We ran DFT-PBEsol on orthorhombic SrCaGa₂ (space group Amm2) (remark: without LO-TO splitting) and found that its highest zone-center phonon is 196 cm-1.